Task: estimate the PET-OMat-S (machine-learned potential) result for tetragonal Rb2GeClBr5 [I4mm].
Answer: heat of formation -1.29 eV/atom

Task: estimate the PET-OMAD-S (machine-learned potential) result for BePb4S3Se2 [I4/mmm].
Answer: heat of formation -0.44 eV/atom

Task: estimate the SCAN+rVV10 result for orthorhombic TlPbBr3 [Pnma] (remark: doubtful: it includes the strain energy of another functional's geometry).
Answer: heat of formation -1.12 eV/atom

Task: estimate the DFT-PBEsol result for monoclinic Zr5CrN6 [C2/m] (remark: not the ground state).
Answer: heat of formation -1.64 eV/atom

Q: What does WC give for tetragonal Ni2SSe [I-4m2]?
A: The heat of formation is -0.14 eV/atom.

Task: estimate the DFT-PBEsol result for tetragonal Ti5MoCu4 [P4/mmm].
Answer: heat of formation -0.08 eV/atom

Q: What does r2SCAN-L give for triclinic La4PdPt3Si4 [P1] (ordered, space group P1) (remark: doubtful: it includes the strain energy of another functional's geometry)?
A: The heat of formation is -1.12 eV/atom.

Q: What does PET-MAD-S 1.6+D3(BJ) (machine-learned potential) give for rhombohedral As2S2Se [R-3m]?
A: The heat of formation is -0.12 eV/atom.

Q: What does PET-OMat-S (machine-learned potential) give for rhombohedral MoFeIrSn [R3m]?
A: The heat of formation is 0.12 eV/atom.

Task: estimate the hybrid DFT (HSE06) result for tetragonal Sc4In3N7 [I4mm].
Answer: heat of formation -1.09 eV/atom

Task: estimate the N12 result for Cs4TiO4 [C2/m] (remark: doubtful: it includes the strain energy of another functional's geometry).
Answer: heat of formation -1.53 eV/atom

Q: What does SG4 give for Cd3ZnTe4 [C2/m] (remark: doubtful: it includes the strain energy of another functional's geometry)?
A: The heat of formation is -0.20 eV/atom.

Q: What does DFT (LDA) give for orthorhombic InGe2Te3 [Immm] (remark: doubtful: it includes the strain energy of another functional's geometry)?
A: The heat of formation is -0.13 eV/atom.

Task: estimate the DFT-PBEsol result for trigonal Zn2Hg4SSe5 [P3m1].
Answer: heat of formation -0.33 eV/atom

Q: What does AM05 give for Cs2LiCrF6 [P-3m1] (remark: doubtful: it includes the strain energy of another functional's geometry)?
A: The heat of formation is -2.74 eV/atom.

Q: What does DFT-PBEsol give for rhombohedral InGa6P4As3 [R3m]?
A: The heat of formation is -0.33 eV/atom.